Computed values

amorphous HfO2 and amorphous SiO2 between TiN(001) electrodes with 1.7 more O per nm², O atom (bonded to 3 Hf at 2.06 to 2.15 Å; 3.6 Å from the defect's centre; 4.5 Å into the amorphous HfO2 from the electrode's outer plane) at Ti on Hf's site (2.1 Å into the amorphous HfO2 from the electrode's outer plane) in a stack
functional: r²SCAN
remark: one small model of the interface; includes a wider rearrangement of the stack
Bader partial charge q of oxygen (ground state): -1.34 e
electron gain on the core-hole atom in bands within about 1 eV of the Fermi level: 0.00

monoclinic zirconium oxide (No. 14), magnesium replacing zirconium next to hydrogen in an interstitial position (Mg<sub>Zr</sub>–H<sub>i</sub>), charge -1, atom: O with 1 H at 0.99 Å, 2 Zr at 2.16 to 2.26 Å, 1 Mg at 2.24 Å and 1 O at 2.62 Å, 1.0 Å from the defect
functional: r²SCAN
ground-state q<sub>Bader</sub>(O): -1.39 e
Bader charge difference Δq of O (defective minus pristine crystal): -0.09 e

clean monoclinic HfO<sub>2</sub>(-111) slab, O atom (in HO2; bonded to H and O, and to Hf of the surface) of reacted H2O2 (split into HO2 (on Hf) and H (on O)), θ = 0.76 nm⁻²
functional: r2SCAN on r2SCAN+rVV10 geometries
remark: other products may be lower
ground-state partial charge on O from Bader analysis: -0.75 e

Si2N2O (Cmc21), O on N's site next to a vacancy of N, charge -2, atom: O with 2 Si at 1.64 to 1.71 Å, part of the defect
functional: r²SCAN
remark: the vacancy's electrons may be shared out unevenly
ground-state q<sub>Bader</sub>(O): -1.61 e
Bader charge difference Δq of O (defective minus pristine crystal): 0.03 e

hydroxylated (111) surface of bixbyite-type In<sub>2</sub>O<sub>3</sub> with a bridging OH coverage of 3.4 nm⁻², surface O atom (bonded to In, and to Hf of the adsorbate; accepting an H bond from O; 0.7 Å above the adsorbate-free surface's top heavy atom) beside the adsorbed product of the step O-H* + Hf(NEtMe)4 → O-Hf(NEtMe)3* + HNEtMe, θ = 0.56 nm⁻²
functional: r2SCAN on r2SCAN+rVV10 geometries
remark: the product may have lower forms; less sure, as electrons probably drifted into a level that the hole pulls down
Bader atomic charge q(O) in the core-hole final state, hole charge counted: -0.75 e

am-InGaZnO<sub>4</sub> with a surface OH concentration of 6.9 per nm², O atom (in Cl2HOZr; bonded to H and Zr, and to In of the surface) of the adsorbed product of the step O-ZrCl3* + H2O → O-ZrCl2(OH)* + HCl (earlier: ZrCl4 binds at O-H and loses Cl as HCl), θ = 0.86 nm⁻²
functional: r2SCAN on r2SCAN+rVV10 geometries
remark: one small patch, and a learned potential made the glass; the surface is metastable, as it has a lower form; the product may have lower forms
ground-state partial charge on O from Bader analysis: -1.33 e
Bader atomic charge q(O) in the core-hole final state, hole charge counted: -0.82 e
gain in QTAIM electron population of the adsorbate due to the core hole (exaggerates the charge transfer): 0.23

hydroxylated wurtzite ZnO(0001) (5.6 bridging OH/nm²), surface O atom (bonded to Zn, and to Si of the adsorbate; 0.1 Å above the adsorbate-free surface's top heavy atom) beside the adsorbed product of the step O-H* + SiH2Cl2 → O-SiH2Cl* + HCl, θ = 0.92 nm⁻²
functional: r2SCAN on r2SCAN+rVV10 geometries
remark: the slab has an unscreened polarization field; the product may have lower forms
ground-state partial charge on O from Bader analysis: -1.51 e
Bader atomic charge q(O) in the core-hole final state, hole charge counted: -0.90 e

α-cristobalite SiO<sub>2</sub>(101) with 4.9 Q³ silanols/nm², surface O atom (bonded to H and Si, and to Ge of the adsorbate; donating an H bond to O; level with the adsorbate-free surface's top heavy atom) beside intact adsorbed GeCl2, θ = 0.61 nm⁻²
functional: r2SCAN on r2SCAN+rVV10 geometries
ground-state partial charge on O from Bader analysis: -1.51 e
Bader atomic charge q(O) in the core-hole final state, hole charge counted: -1.06 e

4H-SiC (P63mc), C on Si's site next to O on C's site, 4H polytype, charge 0, on the Si site with 4 C at 1.88 to 1.89 Å and the C site with 4 Si at 1.88 to 1.90 Å, atom: O with 3 Si at 1.83 to 1.84 Å, part of the defect
functional: r²SCAN
ground-state q<sub>Bader</sub>(O): -1.67 e

TiN(111), with a full layer of O in the places of the next N, and H on one O in three, O atom (in CH3O3S, which has no bond to the surface; bonded to S; accepting an H bond from O; one of 3 alike) of reacted MeSO3H (split into CH3O3S (with no bond to the surface) and H (on O)), coverage 1.08 per nm²
functional: r2SCAN on r2SCAN+rVV10 geometries
remark: an idealized termination; other products may be lower; the hole is probably overscreened in this small cell
Bader atomic charge q(O) in the core-hole final state, hole charge counted: -0.75 e
gain in QTAIM electron population of the adsorbate due to the core hole (exaggerates the charge transfer): 0.18

Ru(0001) with 1 ML of H in fcc sites, O atom (bonded to N) of intact adsorbed NO, θ = 0.99 nm⁻²
functional: r2SCAN on r2SCAN+rVV10 geometries
remark: a bond of the surface opens
ground-state partial charge on O from Bader analysis: -0.45 e
Bader atomic charge q(O) in the core-hole final state, hole charge counted: -0.45 e
gain in QTAIM electron population of the adsorbate due to the core hole (exaggerates the charge transfer): 0.94

anatase titania, nitrogen replacing oxygen next to hydrogen in an interstitial position (N<sub>O</sub>–H<sub>i</sub>), charge 0, atom: O with 3 Ti at 1.89 to 2.01 Å, 3.0 Å from the defect
functional: r²SCAN
ground-state q<sub>Bader</sub>(O): -1.17 e
Bader charge difference Δq of O (defective minus pristine crystal): -0.01 e